Calculations on NbWCN (P3m1) with DFT-PBE yield an electronic density of states near the Fermi level (within about 0.2 eV) of 0.136 states/eV per atom.